| Compound | Case | Method | Remark | Electronic energy change of the reaction, ΔE [eV] | ΔG_rxn (200 °C, each gas at 1 bar) [eV] | ΔG_rxn (300 °C, each gas at 1 bar) [eV] | ΔG_rxn (400 °C, each gas at 1 bar) [eV] |
|---|---|---|---|---|---|---|---|
| reaction 1/2 [RuCl2(CO)3]2(g) + 3 [Al(CH3)2Cl]2(g) → RuAl2(s) + 4 Al(CH3)Cl2(g) + 3 CO(g) + 8 CH3(g) | - | optB88-vdW//rev-vdW-DF2 | this method missed its lab check, putting depositions too far uphill | 17.75 | 8.48 | 6.78 | 5.11 |
| the reaction Rh(hfac)(CO)2(g) + 7/8 O2(g) → Rh(s) + 5/4 CF4(g) + 23/4 CO(g) + HF(g) | hfac: hexafluoroacetylacetonate | rev-vdW-DF2 | this method missed its lab check, putting depositions too far uphill | 0.63 | -4.30 | -5.23 | -6.15 |
| reaction Cu(hfac)2(g) + 7/3 Al(CH3)3(g) → CuAl2(s) + 1/3 Al(hfac)(CH3)2(g) + CF2CCHCCF(g) + 19/3 CH3F(g) + 10/3 CO(g) + 2/3 HF(g) | hfac: hexafluoroacetylacetonate | RPBE//rev-vdW-DF2 | this method missed its lab check, putting depositions too far uphill | 4.61 | -1.63 | -2.87 | -4.09 |
| reaction Ru(CH2CHCHCH2)(CO)3(g) + 0.6136 chd(g) → Ru(s) + 21/22 C6H6(g) + 19/22 CH2CHCHCH2(g) + 3/2 CO2(g) | chd: 1,3-cyclohexadiene | RPBE//rev-vdW-DF2 | this method missed its lab check, putting depositions too far uphill | -1.15 | -2.13 | -2.33 | -2.52 |
| reaction 3/4 Co(s) + H2O2(g) → 1/4 Co3O4(s) + H2O(g) | - | r²SCAN+rVV10//rev-vdW-DF2 | not checked against measurements | -3.66 | -3.52 | -3.49 | -3.46 |
| reaction 76/5 Ti5Si3(s) + Ti(CH3)2Cp2(g) → 57/5 Ti5Si4(s) + 8 TiH2(s) + 12 TiC(s) | - | optB88-vdW//rev-vdW-DF2 | this method missed its lab check, putting depositions too far uphill | -23.26 | -22.11 | -21.60 | -21.06 |
| the reaction Cu(acac)2(g) + 2/7 (CH3)3CNH2(g) → Cu(s) + 2 CH3CHO(g) + 16/7 CH3CCH(g) + 2/7 CO(g) + 2/7 NO(g) + 5/7 O2(g) | acac: acetylacetonate | optB88-vdW//rev-vdW-DF2 | this method missed its lab check, putting depositions too far uphill | 8.95 | 4.99 | 4.27 | 3.55 |
| the reaction Ni(acac)2(g) + 2 SiH2Cl2(g) → NiSi(s) + 2 Hacac(g) + SiCl2(g) + 2 HCl(g) | Hacac: acetylacetone (enol), acac: acetylacetonate | r²SCAN+rVV10//rev-vdW-DF2 | this method missed its lab check, putting depositions too far uphill | 1.90 | 0.42 | 0.12 | -0.18 |
| the reaction MoO2Cl2(g) + 5/2 SiH4(g) → MoSi2(s) + 1/2 SiCl4(g) + 3 H2(g) + 2 H2O(g) | - | RPBE//rev-vdW-DF2 | this method missed its lab check, putting depositions too far uphill | -2.03 | -2.66 | -2.84 | -3.03 |
| reaction Pt(MeCp)(CH3)3(g) + 41/2 O3(g) → Pt(s) + 9 CO2(g) + 11/2 H2(g) + 41/2 O2(g) + 5/2 H2O(g) | - | r²SCAN+rVV10//rev-vdW-DF2 | this method missed its lab check, putting depositions too far uphill | -77.79 | -88.57 | -90.70 | -92.80 |
| formation of Ti₅Si₃(s) + 13 CH₃NCH₂(g) + 10 SiF₂(g) + 26 H₂(g) from 5 TiF₄(g) + 13 SiH₃N(CH₃)₂(g) | - | r²SCAN+rVV10//rev-vdW-DF2 | this method missed its lab check, putting depositions too far uphill | 35.23 | 12.56 | 8.56 | 4.52 |
| reaction Cu(P(CH3)3)Cp(g) + 2 [AlH(CH3)2]2(g) → CuAl(s) + Al(CH3)2Cp(g) + 2 Al(CH3)3(g) + P(CH3)3(g) + 2 H2(g) | - | RPBE//rev-vdW-DF2 | this method missed its lab check, putting depositions too far uphill | 0.19 | -1.94 | -2.34 | -2.74 |
| the reaction Ni2Al3(s) + Ni(EtCp)2(g) → 3 NiAl(s) + 19/2 C(s) + 9/2 CH4(g) | - | rev-vdW-DF2 | this method missed its lab check, putting depositions too far uphill | -6.59 | -8.70 | -9.09 | -9.46 |
| reaction Hf(N(CH3)2)3Cp(g) + 1/2 Si2H6(g) → HfSi(s) + 4 C2H4(g) + 3 HCN(g) + 7/2 H2(g) | - | RPBE//rev-vdW-DF2 | this method missed its lab check, putting depositions too far uphill | 6.28 | -0.87 | -2.16 | -3.44 |
| the reaction 2 Zr(N(CH3)2)4(g) + 3 Al(CH3)3(g) → Zr2Al3(s) + 8 CH3NCH2(g) + 4 H2(g) + 9 CH3(g) | - | rev-vdW-DF2 | this method missed its lab check, putting depositions too far uphill | 26.59 | 14.24 | 12.10 | 9.96 |
| reaction Ru(C6H6)(chd)(g) + 6 Al(C2H5)3(g) → RuAl6(s) + 2 C6H6(g) + 9 C2H4(g) + 9 C2H6(g) + H2(g) | chd: 1,3-cyclohexadiene | rev-vdW-DF2 | this method missed its lab check, putting depositions too far uphill | -2.09 | -10.91 | -12.61 | -14.27 |
| reaction Ti(C6H6)2(g) + 2/3 Si3H8(g) → TiSi2(s) + C6H6(g) + 3 C2H2(g) + 8/3 H2(g) | - | rev-vdW-DF2 | this method missed its lab check, putting depositions too far uphill | 5.08 | 1.46 | 0.78 | 0.09 |
| reaction Sc(acac)3(g) + SiH3Cl(g) → ScSi(s) + 9/4 CH3C(O)CHCCH2(g) + 15/4 CO(g) + 19/4 H2(g) + HCl(g) | acac: acetylacetonate | rev-vdW-DF2 | this method missed its lab check, putting depositions too far uphill | 15.43 | 7.20 | 5.76 | 4.31 |
| the reaction W(CH3)6(g) + 3 chd(g) → W(s) + 3 C6H6(g) + 6 CH4(g) | chd: 1,3-cyclohexadiene | rev-vdW-DF2 | this method missed its lab check, putting depositions too far uphill | -7.80 | -10.85 | -11.45 | -12.03 |
| reaction 54/5 CuAl(s) + Al(CH3CH(CH2)CH3)3(g) → 6/5 Cu9Al4(s) + 7/4 Al4C3(s) + 27/4 CH4(g) | - | rev-vdW-DF2 | this method missed its lab check, putting depositions too far uphill | -3.31 | -7.25 | -7.94 | -8.63 |
| reaction Ru(acac)2(CO)2(g) + Al(CH3)3(g) → RuAl(s) + 9/4 CHCCCH(g) + 6 CO(g) + 37/4 H2(g) | acac: acetylacetonate | RPBE//rev-vdW-DF2 | this method missed its lab check, putting depositions too far uphill | 16.76 | 4.23 | 2.11 | -0.02 |
| reaction 22/5 Ti5Si3(s) + Si2Cl6(g) → 19/5 Ti5Si4(s) + 3 TiCl2(s) | - | optB88-vdW//rev-vdW-DF2 | not checked against measurements | -6.50 | -4.98 | -4.68 | -4.38 |
| reaction 5 Ni(CH2CHCH2)Cp(g) + 8 AlI3(g) + 5/2 H2(g) → Ni5Al3(s) + 5 AlCp(g) + 5 C2H2(g) + 12 I2(g) + 5 CH4(g) | - | RPBE//rev-vdW-DF2 | this method missed its lab check, putting depositions too far uphill | 23.59 | 16.04 | 14.54 | 13.06 |
| reaction 2 Ru(Me-amd)2(CO)2(g) + Si3H8(g) → Ru2Si3(s) + 4 CH3NCCH2(g) + 4 HCN(g) + 4 CO(g) + 10 H2(g) | Me-amd: N,N'-dimethylacetamidinate | rev-vdW-DF2 | this method missed its lab check, putting depositions too far uphill | 14.22 | -0.55 | -3.13 | -5.73 |
| the reaction NiCp2(g) + 25 O3(g) → Ni(s) + 10 CO2(g) + 25 O2(g) + 5 H2O(g) | - | rev-vdW-DF2 | this method missed its lab check, putting depositions too far uphill | -86.53 | -95.58 | -97.58 | -99.52 |
| the reaction Zr(N(CH3)2)4(g) + 3 [Al(CH3)2Cl]2(g) → ZrAl3(s) + 3 Al(CH3)Cl2(g) + 4 CH3NCH2(g) + 2 H2(g) + 9 CH3(g) | - | rev-vdW-DF2 | this method missed its lab check, putting depositions too far uphill | 25.09 | 13.84 | 11.84 | 9.86 |
| reaction 13 Al(CH3CH(CH2)CH3)3(g) + 9 Cu(P(CH3)3)Cp(g) → Cu9Al4(s) + 9 Al(CH3CH(CH2)CH3)2Cp(g) + 21 CH3C(CH2)CH3(g) + 9 P(CH3)3(g) + 21/2 H2(g) | - | r²SCAN+rVV10//rev-vdW-DF2 | this method missed its lab check, putting depositions too far uphill | 7.45 | -14.57 | -18.46 | -22.36 |
| reaction 2 Hf(N(CH3)2)4(g) + SiHCl3(g) → Hf2Si(s) + 8 CH3NCH2(g) + 3 H2(g) + 3 HCl(g) | - | RPBE//rev-vdW-DF2 | this method missed its lab check, putting depositions too far uphill | 11.47 | 2.79 | 1.27 | -0.27 |
| reaction 3 Zn(C2H5)2(g) + MoOCl3(g) → Mo(s) + 3 Zn(C2H5)Cl(g) + 5/2 C2H4(g) + CO(g) + 5/2 H2(g) | - | optB88-vdW//rev-vdW-DF2 | this method missed its lab check, putting depositions too far uphill | 1.64 | -2.03 | -2.66 | -3.29 |
| reaction MoCl5(g) + H2(g) + NH3(g) → MoN(s) + 5 HCl(g) | - | rev-vdW-DF2 | this method missed its lab check, putting depositions too far uphill | 0.37 | -1.06 | -1.30 | -1.53 |
| reaction 2 MoCl4(g) + 2 N2H4(g) → Mo2N(s) + 3/2 N2(g) + 8 HCl(g) | - | rev-vdW-DF2 | this method missed its lab check, putting depositions too far uphill | -0.63 | -4.74 | -5.41 | -6.08 |
| reaction Ir(EtCp)(chd)(g) + 7 NH3(g) → Ir(s) + C6H6(g) + 7 HCN(g) + 25/2 H2(g) | chd: 1,3-cyclohexadiene | rev-vdW-DF2 | this method missed its lab check, putting depositions too far uphill | 14.64 | 3.69 | 2.01 | 0.30 |